## reduced-density amorphous InGaZnO4 (ρ = 5.24 g cm⁻³), O atom (bonded to 3 In and 1 Zn; 3.64 Å from the defect) at an O vacancy with one H 2.8 Å away (charge -1; as H on metal; the missing O was bonded to 2 Ga and 2 Zn; the metals nearest to the vacant site are Ga at 1.5 Å, Ga at 1.6 Å, Zn at 2.5 Å, Zn at 2.8 Å and Ga at 3.6 Å)
LAK on r2SCAN geometries results
remark: such values missed their lab check; a learned potential made the glass; metals trap two of the electrons, and in HSE06 such forms are almost never as stable as charge +1; the sign means little, as η is near 1
C_Q (e²qQ/h) of ¹⁷O: 2.30 MHz

## (2×2)-O_fcc/Pt(111) at θ_O = 0.25, C atom (in C5H5; bonded to H and 2 C; one of 2 alike) of the adsorbed product of the step RuCp2 → Ru(C5H5)* + C5H5*, surface concentration Γ = 0.94 nm⁻²
r2SCAN ΔSCF on r2SCAN+rVV10 geometries results
remark: its lab check passed, but had no case like this; the program warned about the relaxation's electronic state; the product may have lower forms
BE(C 1s) relative to the Fermi edge with single-line experimental calibration: 283.46 eV

## H2O* + Cl* → HCl* + OH* step on Al-terminated ZrAl3(110) with the D0₂₃ structure
harmonic transition-state theory on r2SCAN+rVV10//rev-vdW-DF2 results
remark: the same calculation in rev-vdW-DF2 missed its lab check on barriers
log10 k_fwd (s⁻¹ per site, unit coverages) at 200 °C: 4.3
log10 k_fwd (s⁻¹ per site, unit coverages) at 300 °C: 5.7
log10 k_fwd (s⁻¹ per site, unit coverages) at 400 °C: 6.6
log₁₀(k_−1/s⁻¹), reverse step, per site with θ = 1 for each reacting adsorbate, T = 300 °C: 8.9

## monoclinic HfO2 [P21/c], Ba on Hf's site next to interstitial Li, charge 0, spin 1/2, about C1 symmetry, nucleus: Hf with 7 O at 2.00 to 2.35 Å, 2.13 Å from the atom with the most spin
PBEsol on HSE06 geometries results
remark: this charge is never the stable one
net unpaired spin inside the atomic Voronoi polyhedron: -0.001 electrons

## fifth intermediate in the aqueous oxidation of the Cd-Te bond of Cd(OH)(H2O)2-TeH (a cluster model of CdTe) by H2O2, 3 further explicit waters, etchant at 1 mol/L, multistep oxidation; at this point: with the bond whole and a new group other than water on the metal after the oxidant has split
ωB97M-V/SMD//B3LYP-D4 results
WBI(Cd–Te_leaving): 0.32
net atomic charge of the cadmium centre from intrinsic atomic orbitals: 1.46 e
IAO partial charge of the leaving tellurium atom: 0.63 e

## α-cristobalite SiO2(101) with 4.9 single silanols per nm², band of the Si-O stretch of O bonded to Hf and Si (mixed with the Hf-O stretch of O bonded to Hf and Si; motion of the slab's own bonds; one mode per cell) at the reacting site after the step O-HfCl3* + HCOOH → O-HfCl2(O2CH)* + HCl (earlier: HfCl4 binds at O-H and loses Cl as HCl), 1.6 nm² cell
PBEsol results
remark: another conformer than in r2SCAN+rVV10; the product may have lower forms
mean bond distance of the stretching bonds: 1.626 angstrom

## gaseous BH(PH3), name: hydrido(phosphine)boron
binary-encounter-Bethe (BEB) theory on Hartree-Fock orbitals with an ωB97M-V threshold results
remark: this method missed its lab check
peak electron-impact TICS: 7.51 Å²

## non-crystalline In-Zn oxide of metal composition In:Zn = 5:1, In atom (bonded to 5 O; 3.84 Å from the defect) at an O vacancy holding one H (charge +1; as H on metal; the missing O was bonded to 1 In and 2 Zn; nearest metals Zn at 1.8 Å, Zn at 1.9 Å, In at 2.0 Å, In at 3.2 Å and In at 3.7 Å)
LAK on r2SCAN geometries results
remark: such values missed their lab check, which had only other elements; a learned potential made the glass
nuclear quadrupole interaction constant C_Q(¹¹⁵In): 191 MHz